With r2SCAN+U, we obtain for Fe₅CuO₈ in F4̄3m a bulk modulus of 183 GPa.
With r2SCAN+rVV10, we obtain for MgHgZn2Te4 in I-4 a bulk modulus of 46 GPa.
Calculations on ordered Hg₀.₇₅Cd₀.₂₅O in R3̄m with r2SCAN+rVV10 yield a net magnetic moment of 0.00 μB/atom.
With r2SCAN+rVV10, we obtain for Li7Zr2O9 in Cm a formation energy of -2.48 eV/atom.
With r2SCAN, we obtain for WZn₃O₅ in P3 a theoretical band gap of 1.02 eV.
With r2SCAN+U, we obtain for YCaF₅ in P2₁/c a formation energy of -4.38 eV/atom.
Calculations on Ag2HfO3 in R-3c with r2SCAN yield a formation energy of -1.95 eV/atom.
With r2SCAN, we obtain for Pd₆FeTm in P4/mmm a formation energy of -0.54 eV/atom.